Boltzmann equation in r2SCAN predicts that ilmenite-type zinc metagermanate has a relative coherence contribution to the lattice thermal conductivity at 300 K (BTE, r2SCAN) of 3.87 %, a max/min LTC anisotropy at 300 K (DFT-r2SCAN + BTE) of 1.49, a κ$_{lat}$ along the lowest-conductivity axis (T = 300 K, BTE, r²SCAN) of 7.15 W/(m·K), a mean relative spectral width of the phonon modes at 300 K from Boltzmann transport theory at the r²SCAN level of 1.80 % and an isotropic average of the lattice thermal conductivity at 300 K at the r2SCAN level of 9.5 W/(m·K).

Boltzmann equation in r2SCAN predicts that CaIn$_{10}$O$_{16}$ in R3m has a relative coherence contribution to the lattice thermal conductivity at 300 K (BTE, r2SCAN) of 9.67 %, a max/min LTC anisotropy at 300 K (DFT-r2SCAN + BTE) of 1.10, a κ$_{lat}$ along the lowest-conductivity axis (T = 300 K, BTE, r²SCAN) of 5.32 W/(m·K), a mean relative spectral width of the phonon modes at 300 K from Boltzmann transport theory at the r²SCAN level of 1.76 % and an isotropic average of the lattice thermal conductivity at 300 K at the r2SCAN level of 5.68 W/(m·K).

Boltzmann equation in r2SCAN gives Bi$_{2}$NiO$_{6}$ in P4$_{2}$/mnm a relative coherence contribution to the lattice thermal conductivity at 300 K (BTE, r2SCAN) of 3.00 % and a mean relative spectral width of the phonon modes at 300 K from Boltzmann transport theory at the r²SCAN level of 1.60 %.

Boltzmann equation in r2SCAN predicts that Cu$_{2}$CdSn$_{3}$S$_{8}$ in R-3m has a relative coherence contribution to the lattice thermal conductivity at 300 K (BTE, r2SCAN) of 4.90 %, a r2SCAN anisotropy ratio (max/min) of the lattice thermal conductivity κ$_{L}$ at 300 K of 3.34, a r2SCAN phonon thermal conductivity κ$_{ph}$ in the direction of poorest heat conduction at 300 K of 1.51 W/(m·K), a mode-averaged phonon linewidth normalized by frequency at 300 K with the r2SCAN meta-GGA of 2.7 % and an average κ$_{L}$ at 300 K (BTE, r2SCAN) of 3.87 W/(m·K).

Boltzmann equation in r2SCAN gives thorium titanate in C2/c a relative coherence contribution to the lattice thermal conductivity at 300 K (BTE, r2SCAN) of 14.06 %, a max/min LTC anisotropy at 300 K (DFT-r2SCAN + BTE) of 1.76, a r2SCAN phonon thermal conductivity κ$_{ph}$ in the direction of poorest heat conduction at 300 K of 3.18 W/(m·K), a mean relative spectral width of the phonon modes at 300 K from Boltzmann transport theory at the r²SCAN level of 3.03 % and an average κ$_{L}$ at 300 K (BTE, r2SCAN) of 4.24 W/(m·K).

Boltzmann equation in r2SCAN predicts that BaCu2GeS4 in P3121 has a relative coherence contribution to the lattice thermal conductivity at 300 K (BTE, r2SCAN) of 11.00 %, a max/min LTC anisotropy at 300 K (DFT-r2SCAN + BTE) of 1.08, a κ$_{lat}$ along the lowest-conductivity axis (T = 300 K, BTE, r²SCAN) of 1.71 W/(m·K), a mean relative spectral width of the phonon modes at 300 K from Boltzmann transport theory at the r²SCAN level of 4.60 % and an isotropic average of the lattice thermal conductivity at 300 K at the r2SCAN level of 1.8 W/(m·K).

Boltzmann equation in r2SCAN gives chalcopyrite BeGeP$_{2}$ a relative coherence contribution to the lattice thermal conductivity at 300 K (BTE, r2SCAN) of 0.36 %, a max/min LTC anisotropy at 300 K (DFT-r2SCAN + BTE) of 1.05, a κ$_{lat}$ along the lowest-conductivity axis (T = 300 K, BTE, r²SCAN) of 66.38 W/(m·K), a mean relative spectral width of the phonon modes at 300 K from Boltzmann transport theory at the r²SCAN level of 0.21 % and an average κ$_{L}$ at 300 K (BTE, r2SCAN) of 67.59 W/(m·K).

Boltzmann equation in r2SCAN predicts that Zr3SnO8 in P-43m has a relative coherence contribution to the lattice thermal conductivity at 300 K (BTE, r2SCAN) of 16.00 %, a max/min LTC anisotropy at 300 K (DFT-r2SCAN + BTE) of 1.00, a r2SCAN phonon thermal conductivity κ$_{ph}$ in the direction of poorest heat conduction at 300 K of 4.17 W/(m·K), a mean relative spectral width of the phonon modes at 300 K from Boltzmann transport theory at the r²SCAN level of 3.50 % and an average κ$_{L}$ at 300 K (BTE, r2SCAN) of 4.17 W/(m·K).

Boltzmann equation in r2SCAN+D4 gives silicon monoselenide in Cmc2$_{1}$ a relative coherence contribution to the lattice thermal conductivity at 300 K (BTE, r2SCAN) of 0.66 %, an average lattice thermal conductivity at 300 K (r2SCAN+rVV10) of 10.1 W/(m·K), a mean relative spectral width of the phonon modes at 300 K from Boltzmann transport theory at the r²SCAN level of 1.46 %, a κ$_{lat}$ along the lowest-conductivity axis (T = 300 K, BTE, r²SCAN) of 1.16 W/(m·K) and a max/min LTC anisotropy at 300 K (DFT-r2SCAN + BTE) of 13.12.

Boltzmann equation in r2SCAN+rVV10 gives BeSnP2 in I-42d a relative coherence contribution to the lattice thermal conductivity at 300 K (BTE, r2SCAN) of 0.37 %, a max/min LTC anisotropy at 300 K (DFT-r2SCAN + BTE) of 1.12, a κ$_{lat}$ along the lowest-conductivity axis (T = 300 K, BTE, r²SCAN) of 32.65 W/(m·K), a mean relative spectral width of the phonon modes at 300 K from Boltzmann transport theory at the r²SCAN level of 0.29 %, an average κ$_{L}$ at 300 K (BTE, r2SCAN) of 35.17 W/(m·K) and a mean phonon thermal conductivity κ$_{ph}$ at 300 K and 20 nm grain size calculated using r2SCAN with van der Waals corrections of 4.04 W/(m·K).

Boltzmann equation in r2SCAN predicts that Ag2CdSiTeS3 in Cm has a relative coherence contribution to the lattice thermal conductivity at 300 K (BTE, r2SCAN) of 17.44 %, a max/min LTC anisotropy at 300 K (DFT-r2SCAN + BTE) of 1.24, a κ$_{lat}$ along the lowest-conductivity axis (T = 300 K, BTE, r²SCAN) of 0.54 W/(m·K), a mean relative spectral width of the phonon modes at 300 K from Boltzmann transport theory at the r²SCAN level of 5.85 % and an average κ$_{L}$ at 300 K (BTE, r2SCAN) of 0.60 W/(m·K).

Boltzmann equation in r2SCAN gives half-Heusler HfPdSn in F-43m a relative coherence contribution to the lattice thermal conductivity at 300 K (BTE, r2SCAN) of 0.43 %, a max/min LTC anisotropy at 300 K (DFT-r2SCAN + BTE) of 1.00, a κ$_{lat}$ along the lowest-conductivity axis (T = 300 K, BTE, r²SCAN) of 15.42 W/(m·K), a mean relative spectral width of the phonon modes at 300 K from Boltzmann transport theory at the r²SCAN level of 0.58 % and an average κ$_{L}$ at 300 K (BTE, r2SCAN) of 15.42 W/(m·K).

Boltzmann equation in r2SCAN+rVV10 gives Cu$_{2}$BeSiS$_{4}$ in I-4 a relative coherence contribution to the lattice thermal conductivity at 300 K (BTE, r2SCAN) of 1.41 %, a max/min LTC anisotropy at 300 K (DFT-r2SCAN + BTE) of 1.01, a κ$_{lat}$ along the lowest-conductivity axis (T = 300 K, BTE, r²SCAN) of 8.45 W/(m·K), a mean fractional phonon linewidth ⟨Γ/ω⟩ at T = 300 K from vdW-corrected r²SCAN of 1.7 % and an average κ$_{L}$ at 300 K (BTE, r2SCAN) of 8.48 W/(m·K).

Boltzmann equation in r2SCAN+rVV10 predicts that CaBi$_{2}$Se$_{4}$ in R-3m has a relative coherence contribution to the lattice thermal conductivity at 300 K (BTE, r2SCAN) of 6.01 %, a max/min LTC anisotropy at 300 K (DFT-r2SCAN + BTE) of 3.43, a κ$_{lat}$ along the lowest-conductivity axis (T = 300 K, BTE, r²SCAN) of 0.92 W/(m·K), a mean relative spectral width of the phonon modes at 300 K from Boltzmann transport theory at the r²SCAN level of 2.33 % and an average κ$_{L}$ at 300 K (BTE, r2SCAN) of 2.40 W/(m·K).

Boltzmann equation in r2SCAN gives BaSrCeZrO$_{6}$ in P-1 a relative coherence contribution to the lattice thermal conductivity at 300 K (BTE, r2SCAN) of 34.30 %, a max/min LTC anisotropy at 300 K (DFT-r2SCAN + BTE) of 1.16, a κ$_{lat}$ along the lowest-conductivity axis (T = 300 K, BTE, r²SCAN) of 1.48 W/(m·K), a mode-averaged phonon linewidth normalized by frequency at 300 K with the r2SCAN meta-GGA of 5.2 % and an isotropic average of the lattice thermal conductivity at 300 K at the r2SCAN level of 1.61 W/(m·K).

Boltzmann equation in r2SCAN gives ZnAl$_{10}$O$_{16}$ in R3m a relative coherence contribution to the lattice thermal conductivity at 300 K (BTE, r2SCAN) of 6.38 %, a max/min LTC anisotropy at 300 K (DFT-r2SCAN + BTE) of 1.01, a κ$_{lat}$ along the lowest-conductivity axis (T = 300 K, BTE, r²SCAN) of 21.96 W/(m·K), a mean relative spectral width of the phonon modes at 300 K from Boltzmann transport theory at the r²SCAN level of 0.78 %, an average κ$_{L}$ at 300 K (BTE, r2SCAN) of 22.01 W/(m·K) and a r2SCAN orientationally averaged lattice thermal conductivity κ$_{lat}$ for 20 nm grains at 300 K of 5.37 W/(m·K).